First-principles data

- Sr2IrH5 (I4mm): SOGGA lowest optical phonon at the zone centre (negative if imaginary) 114.4 cm⁻¹
- Cu2GaAlO4 (P-6m2): r2SCAN+D4 (remark: doubtful) hole mass (harmonic mean over directions) 2.936 m_e
- GaAlAsSb (Pmm2), -0.8% biaxial strain in the (001) plane: rSCAN volume 25.7 Å³/atom
- MgLaAg2 (R-3m): DFT-HSE06 density of states within about 0.2 eV of the Fermi level 0.719 states/eV per atom, mean Fermi velocity 5.597 10⁵ m/s
- Pt10SnGe (P-1): DFT-HSE06 density of states within about 0.4 eV of the Fermi level 0.463 states/eV per atom, energy of mixing from Pt5Ge and Pt5Sn in the C2/m structure 11.59 meV/atom
- CsKAuP (P21/m): DFT-PBEsol shear modulus (Hill average) 8.85 GPa, Young's modulus (Hill average) 23.37 GPa, highest zone-centre vibration of the computed cell 310.7 cm⁻¹, Poisson's ratio (Hill average) 0.321, longitudinal speed of sound in a polycrystal 2.480 km/s, transverse speed of sound in a polycrystal 1.274 km/s
- Na2YAgBr6 (R3): DFT-PBEsol elastic constant C44 3.70 GPa, highest zone-centre vibration of the computed cell 205.0 cm⁻¹, Poisson's ratio (Hill average) 0.304, longitudinal speed of sound in a polycrystal 2.194 km/s, transverse speed of sound in a polycrystal 1.165 km/s, elastic Debye temperature 123.7 K
- CaPbCdO2Cl2 (Cm): DFT-r2SCAN static dielectric constant 13.5
- Sr2PdPtH8 (C2/m): PET-MAD-S 1.6 (machine-learned potential) volume 12.2 Å³/atom
- Cd3ZnTe4 (Pmm2): DFT-PBEsol (remark: doubtful) mean electronic relative permittivity 9.096, long-wavelength refractive index (mean over directions) 3.016
- MnInNO (Pmc21), on the lattice of MgInNO: r2SCAN+rVV10 density of states within about 0.2 eV of the Fermi level 0.126 states/eV per atom, spin polarisation near the Fermi level 72.77 %, largest spin moment on one atom 4.078 μB
- Y2ZnCo3 (R-3m): DFT-r2SCAN (remark: doubtful: it relaxed to a cell whose proportions differ from the given one's by over 8%) volume 16.5 Å³/atom
- Pb3Sn2S2Se3 (R3m), -1% biaxial strain in the (11-20) plane: rev-vdW-DF2 volume 28.0 Å³/atom
- AgAlS2 (P3m1): DFT-r2SCAN energy relative to the I-42d structure 73.86 meV/atom
- Ca3Sn2PbSe6 (C2/m): DFT-HSE06 theoretical band gap 0.29 eV
- Cu2HgGeS2Te2 (Fmm2): r2SCAN+SOC formation energy -0.23 eV/atom